Compound	Case	Theory	Remark	Result
vitreous HfO2	one triplet O2 molecule, at the minimum-energy site of one simulation cell, centre 2.08 Å from the closest atom of the guest-free glass, closest contact O···O = 2.29 Å	rev-vdW-DF2 on r2SCAN+rVV10 geometries	not checked against measurements; a learned potential made the glass; bonds of the glass change; the search can miss sites where the gas takes an electron or reacts; the gas is partly an ion, which semilocal DFT favours	ΔE_sol (free gas → dissolved state, negative if exothermic) 1.12 eV
amorphous In2O3 capped with amorphous HfO2	added N atom (bonded to 1 O at 1.46 Å, 1 In at 2.08 Å and 2 Hf at 2.16 to 2.52 Å; 0.4 Å into the amorphous In2O3 from the interface) at an O vacancy with 2 N in place of 2 O beside it (charge +2; 0.6 Å into the amorphous In2O3 from the interface) in a stack	r2SCAN ΔSCF on HSE06 geometries	atoms' shifts narrowly missed their lab check; one small model of the interface; includes a wider rearrangement of the stack	N 1s photoelectron binding energy E_b (from the a-In2O3 valence-band top, scale anchored to one experimental line) 396.34 eV